Calculated properties

compound	space group	system	functional	remark	result
VRu2Zn	P4/mmm	at 4 GPa	r2SCAN	-	ΔV/V_0 -1.614 %
Cs4Li4PoTe3	I4mm	-	PBEsol	-	E_form -1.05 eV atom⁻¹
CsPS2	R-3m	-	vdW-DF-C09	-	lowest zone-centre optic mode frequency (negative when imaginary) -90.63 cm-1
Al2CuTi3	P2/m	-	EAM (force field)	without LO-TO splitting	top zone-centre optical mode 315 cm-1
CdK2Cs2P2	R-3m	-	PET-MAD-S 1.6 (machine-learned potential)	-	elastic stiffness coefficient c44 3.51 GPa; Poisson's ratio (Voigt–Reuss–Hill average) 0.307; polycrystalline longitudinal sound velocity 2.958 km s⁻¹; transverse sound velocity v_t of the polycrystalline aggregate 1.561 km s⁻¹; θ_D^el 150.7 K
AuNiZr2	P4mm	-	SevenNet-0 (machine-learned potential)	without LO-TO splitting	top zone-centre optical mode 180 cm-1
ScAlN2	Pmc21	-	PBEsol	-	lowest zone-centre optic mode frequency (negative when imaginary) 122.8 cm-1; isotropic average of the lattice thermal conductivity tensor at 300 K 36.85 W/(m·K); κ_l,avg (300 K, no isotope scattering) 36.86 W/(m·K)
MgAg2SnS4	I-4	-	vdW-DF3-opt2	-	electron effective mass 0.14 mₑ
Zr2SiN	R-3m	in the Zr2AlN lattice	r2SCAN+rVV10	-	near-Fermi-level density of states (DOS, window half-width ≈ 0.2 eV) 0.437 states/eV per atom; avg. Fermi velocity v_F 5.972 10⁵ m/s
NiRh2TiB	P4/mmm	-	MACE-MPA-0 (machine-learned potential)	-	lowest zone-centre optic mode frequency (negative when imaginary) 55.71 cm-1
In5GaP5Bi	Pmm2	-	GFN1-xTB (tight binding)	without LO-TO splitting	top zone-centre optical mode 343 cm-1
MgCa5	P4/mmm	-	HSEsol	-	near-Fermi-level density of states (DOS, window half-width ≈ 0.4 eV) 0.817 states/eV per atom
Cd2Hg4Se5S	Cm	-	PBEsol	-	V/N 28.0 Å^3/atom
RuNb3	Immm	-	r2SCAN	-	V/N 16.8 Å^3/atom
rubidium tellurite (Rb2TeO3)	P321	-0.75% equibiaxial strain in (0001)	PET-OMAD-S (machine-learned potential)	-	lowest zone-centre optic mode frequency (negative when imaginary) 56.10 cm-1
TlBa2RbI6	R3	-	optB88-vdW	-	V/N 52.9 Å^3/atom